PBE0-D3(BJ)/SMD//B3LYP-D4 run on Si–H oxidation reaction between SiH(OH)2-H and CH3C(O)OOH in water, 1 M etchant, 3 extra explicit solvent waters, competing path to the lowest found, oxidation in multiple steps (remark: this method missed its lab check) finished: overall free-energy barrier ΔG‡ (25 °C, largest climb from the reactants or any earlier minimum) = 82.0 kJ mol⁻¹
PBE0-D3(BJ)/SMD//B3LYP-D4 run on aqueous hydrolysis, with H3PO4 assisting, of the Si-O bond joining Si(C2H5)(CH3)2 and OSiH3 in a silylated-oxide or low-k-film cluster model, 1 M etchant, +3 explicit H2O, direct reaction, no adduct formed (remark: this method missed its lab check) finished: overall free-energy barrier ΔG‡ (25 °C, largest climb from the reactants or any earlier minimum) = 102.2 kJ mol⁻¹, log10 of the per-bond transition state theory rate in s⁻¹ at 25 °C in 1 M etchant = -5.1
r²SCAN-D4/SMD//B3LYP-D4 run on hydrolysis of the Ge–O bond of GeH3-OH in aqueous solution, in neat water with 3 additional explicit waters, associative route (remark: this method missed its lab check) finished: overall free-energy barrier ΔG‡ (25 °C, largest climb from the reactants or any earlier minimum) = 83.2 kJ mol⁻¹, log10 of the per-bond transition state theory rate in s⁻¹ at 25 °C in pure H2O = -1.8
r²SCAN-D4/SMD//B3LYP-D4 run on the aqueous cleavage of the Si-N bond of Si(NH2)F2-NHSiH3 (a cluster model of silicon nitride) by H2F3⁻, 3 further explicit waters, etchant at 1 mol/L, associative path (remark: this method missed its lab check; another path, with a much lower barrier, may be taken instead; ωB97M-V's Si-N barriers are far below those from measured etch rates) finished: overall free-energy barrier ΔG‡ (25 °C, largest climb from the reactants or any earlier minimum) = 27.4 kJ mol⁻¹, log10 of the per-bond transition state theory rate in s⁻¹ at 25 °C in 1 M etchant = 8.0
ωB97M-V/SMD//B3LYP-D4 run on Sn-O bond breaking by H2O2(aq), without O-O scission, in SnO modeled as a Sn(OH)-OSnOH cluster, explicit solvation by 3 further H2O, 1 mol dm⁻³ etchant, direct mechanism involving no adduct, as an alternative to the lowest route found (remark: this method missed its lab check; the metal has fewer neighbors than in many solids, so may react far more easily than its film; the metal may hold too few waters; ωB97M-V's barriers on metals are below measured ones; forms with a further bridge, which can be much lower, were left out) finished: overall free-energy barrier ΔG‡ (25 °C, largest climb from the reactants or any earlier minimum) = 42.5 kJ mol⁻¹
LC-ωPBE-D3(BJ)/SMD//B3LYP-D4 run on the aqueous oxidation of the Ge-H bond of Ge(SiH3)2(OH)-H (a cluster model of SiGe) by H2O2, 3 further explicit waters, etchant at 1 mol/L, an alternative to the lowest path found, one-step oxidation (remark: this method missed its lab check; ωB97M-V's barriers for Ge and SiGe are far above those from measured etch rates) finished: overall free-energy barrier ΔG‡ (25 °C, largest climb from the reactants or any earlier minimum) = 178.2 kJ mol⁻¹
LC-ωPBE-D3(BJ)/SMD//B3LYP-D4 run on the aqueous cleavage of the Ge-N bond of GeF3-NHGe(OH)3 (a cluster model of the oxidised surface of a nitride of Ge) by H2O2 (keeping its O-O bond), 3 further explicit waters, etchant at 1 mol/L, an alternative to the lowest path found, associative path (remark: this method missed its lab check; rough, as a constrained structure stands in for a saddle) finished: overall free-energy barrier ΔG‡ (25 °C, largest climb from the reactants or any earlier minimum) = 55.0 kJ mol⁻¹
ωB97M-V/SMD//B3LYP-D4 run on Sc–N bond cleavage in Sc(OH)F(H2O)-NHSc(OH)2(H2O) (a cluster model of ScN) by HF2⁻ in aqueous solution, 3 additional explicit waters, etchant concentration 1 mol/L, via initial coordination of the entering group to the metal (remark: this method missed its lab check; the metal has fewer neighbors than in many solids, so may react far more easily than its film; the metal may hold too few waters; ωB97M-V's barriers on metals are below measured ones; forms with a further bridge, which can be much lower, were left out) finished: overall free-energy barrier ΔG‡ (25 °C, largest climb from the reactants or any earlier minimum) = 48.6 kJ mol⁻¹, log10 of the per-bond transition state theory rate in s⁻¹ at 25 °C in 1 M etchant = 4.3
DLPNO-CCSD(T)/CBS//B3LYP-D4 plus ωB97M-V/SMD solvation run on the aqueous oxidation of the Si-Si bond of SiH2(SiH3)-SiH3 (a cluster model of silicon) by HO2⁻, 4 further explicit waters, etchant at 1 mol/L, an alternative to the lowest path found, multistep oxidation (remark: this method missed its lab check) finished: overall free-energy barrier ΔG‡ (25 °C, largest climb from the reactants or any earlier minimum) = 51.1 kJ mol⁻¹
PBE0-D3(BJ)/SMD//B3LYP-D4 run on the aqueous cleavage of the Ge-Ge bond of GeH2-Ge on an edge of a ten-atom cage cut from germanium and capped with H, as on a (100) face (a cluster model of germanium) by HF, 3 further explicit waters, etchant at 1 mol/L, an alternative to the lowest path found, direct path with no adduct (remark: this method missed its lab check; ωB97M-V's barriers for Ge and SiGe are far above those from measured etch rates) finished: overall free-energy barrier ΔG‡ (25 °C, largest climb from the reactants or any earlier minimum) = 170.6 kJ mol⁻¹
ωB97M-V/SMD//B3LYP-D4 run on reaction of SiF3-OH with water, assisted by H3PO4, that cleaves its Si-O bond in aqueous solution, 3 extra explicit H2O, [etchant] = 1 M, associative pathway (remark: this method missed its lab check) finished: overall free-energy barrier ΔG‡ (25 °C, largest climb from the reactants or any earlier minimum) = 40.9 kJ mol⁻¹, log10 of the per-bond transition state theory rate in s⁻¹ at 25 °C in 1 M etchant = 5.6, log_10 of the per-bond second-order Eyring rate constant (M⁻¹ s⁻¹) at 25 °C in the dilute limit = 5.6
ωB97M-V/C-PCM//B3LYP-D4 run on aqueous-phase hydrolysis of the Si-O linkage by H3O⁺ in the Si(OSiH3)F2-OSiH3 cluster representing SiO2, 1 further explicit water, etchant at 1 mol/L, associative path (remark: this method missed its lab check; with so few waters the barrier may be far off) finished: overall free-energy barrier ΔG‡ (25 °C, largest climb from the reactants or any earlier minimum) = 112.9 kJ mol⁻¹, log10 of the per-bond transition state theory rate in s⁻¹ at 25 °C in 1 M etchant = -7.0